DFT results

At the r²SCAN level, TcCl2F2 [P-421m] shows a spin polarisation of a current along its best direction of 0.0 %, a largest altermagnetic splitting of 0.00 eV, a mean altermagnetic splitting of 0.000 eV and a lead of the best altermagnetic order over the best other of -2.4 meV per magnetic atom.
According to r2SCAN+rVV10, Cs2CoPd2Se4 [Fmmm] has a spin polarisation of a current along its best direction of 0.0 %, a largest altermagnetic splitting of 0.00 eV and a mean altermagnetic splitting of 0.000 eV.
At the r2SCAN+U level, CuMnO2 [C2/m] shows a spin polarisation of a current along its best direction of 0.0 %, a largest altermagnetic splitting of 0.00 eV and a mean altermagnetic splitting of 0.000 eV.
According to r²SCAN, VOF (vanadium(III) oxyfluoride) [Pmn21] has a spin polarisation of a current along its best direction of 0.0 %, a largest altermagnetic splitting of 0.00 eV, a mean altermagnetic splitting of 0.000 eV and a lead of the best altermagnetic order over the best other of -166.9 meV per magnetic atom.
At the r2SCAN+U level, CoCrO2(OH)2 [Fdd2] shows a spin polarisation of a current along its best direction of 0.0 %, a largest altermagnetic splitting of 0.00 eV, a mean altermagnetic splitting of 0.000 eV and a lead of the best altermagnetic order over the best other of -18.9 meV per magnetic atom.
According to r2SCAN+U, MnBO3 [Pnma] has a spin polarisation of a current along its best direction of 0.0 %, a largest altermagnetic splitting of 0.00 eV, a mean altermagnetic splitting of 0.000 eV and a lead of the best altermagnetic order over the best other of -5.1 meV per magnetic atom.
According to r2SCAN+rVV10, BaMn2P2 [I4/mmm] has a spin polarisation of a current along its best direction of 0.0 %, a largest altermagnetic splitting of 0.00 eV and a mean altermagnetic splitting of 0.000 eV.
At the r2SCAN+U+rVV10 level, Rb2VBr4F2 [I4/mmm] shows a spin polarisation of a current along its best direction of 0.0 %, a largest altermagnetic splitting of 0.00 eV and a mean altermagnetic splitting of 0.000 eV.
At the r²SCAN level, Mn2CrSe3 [P63/mcm] shows a spin polarisation of a current along its best direction of 0.0 %, a largest altermagnetic splitting of 0.00 eV, a mean altermagnetic splitting of 0.000 eV and a lead of the best altermagnetic order over the best other of -8.8 meV per magnetic atom.
At the r2SCAN+U+rVV10 level, CoCrI4 [P21212] shows a spin polarisation of a current along its best direction of 0.0 %, a largest altermagnetic splitting of 0.00 eV, a mean altermagnetic splitting of 0.000 eV and a lead of the best altermagnetic order over the best other of -18.1 meV per magnetic atom.
At the r2SCAN+U level, Fe4SiO5(PO4)F [P2/m] shows a spin polarisation of a current along its best direction of 0.0 %, a largest altermagnetic splitting of 0.00 eV and a mean altermagnetic splitting of 0.000 eV.
According to r2SCAN+U, FeF4 (iron tetrafluoride) [P-421m] has a spin polarisation of a current along its best direction of 0.0 %, a largest altermagnetic splitting of 0.00 eV, a mean altermagnetic splitting of 0.000 eV and a lead of the best altermagnetic order over the best other of -1.1 meV per magnetic atom.
At the r2SCAN+U level, CrF3 [Cmcm] shows a spin polarisation of a current along its best direction of 0.0 %, a largest altermagnetic splitting of 0.00 eV, a mean altermagnetic splitting of 0.000 eV and a lead of the best altermagnetic order over the best other of 0.0 meV per magnetic atom.
According to r2SCAN+U, Li2Fe3RuO8 [C2/m] has a spin polarisation of a current along its best direction of 0.0 %, a largest altermagnetic splitting of 0.00 eV and a mean altermagnetic splitting of 0.000 eV.
According to r2SCAN+rVV10, Cs2OsF6 (cesium hexafluoroosmate(IV)) [P-3m1] has a spin polarisation of a current along its best direction of 0.0 %, a largest altermagnetic splitting of 0.00 eV and a mean altermagnetic splitting of 0.000 eV.
According to r2SCAN+U+rVV10, MnCrBr4 [Fdd2] has a spin polarisation of a current along its best direction of 0.0 %, a largest altermagnetic splitting of 0.00 eV, a mean altermagnetic splitting of 0.000 eV and a lead of the best altermagnetic order over the best other of -7.7 meV per magnetic atom.
According to r2SCAN+rVV10, KOsF6 (potassium hexafluoroosmate(V)) [R-3] has a spin polarisation of a current along its best direction of 0.0 %, a largest altermagnetic splitting of 0.00 eV and a mean altermagnetic splitting of 0.000 eV.
At the r2SCAN+rVV10 level, CaGd2CBr3 [I4122] shows a spin polarisation of a current along its best direction of 0.0 %, a largest altermagnetic splitting of 0.00 eV, a mean altermagnetic splitting of 0.000 eV and a lead of the best altermagnetic order over the best other of -39.1 meV per magnetic atom.
According to r²SCAN, double perovskite strontium copper tungstate has a spin polarisation of a current along its best direction of 0.0 %, a largest altermagnetic splitting of 0.00 eV and a mean altermagnetic splitting of 0.000 eV.
At the r²SCAN level, NaCu2F6 [Imma] shows a spin polarisation of a current along its best direction of 0.0 %, a largest altermagnetic splitting of 0.00 eV, a mean altermagnetic splitting of 0.000 eV and a lead of the best altermagnetic order over the best other of -4.5 meV per magnetic atom.
According to r2SCAN+U, Mn2FeCl6 [C2/m] has a spin polarisation of a current along its best direction of 0.0 %, a largest altermagnetic splitting of 0.00 eV and a mean altermagnetic splitting of 0.000 eV.
According to r2SCAN+U, monoclinic sodium cobalt silicate has a spin polarisation of a current along its best direction of 0.0 %, a largest altermagnetic splitting of 0.00 eV, a mean altermagnetic splitting of 0.000 eV and a lead of the best altermagnetic order over the best other of -0.7 meV per magnetic atom.
According to r2SCAN+rVV10, K2TaCl6 (potassium hexachlorotantalate(IV)) [P21/c] has a spin polarisation of a current along its best direction of 0.0 %, a largest altermagnetic splitting of 0.00 eV, a mean altermagnetic splitting of 0.000 eV and a lead of the best altermagnetic order over the best other of -3.7 meV per magnetic atom.
At the r²SCAN level, MnCrS2 [Pmma] shows a spin polarisation of a current along its best direction of 0.0 %, a largest altermagnetic splitting of 0.00 eV, a mean altermagnetic splitting of 0.000 eV and a lead of the best altermagnetic order over the best other of -35.4 meV per magnetic atom.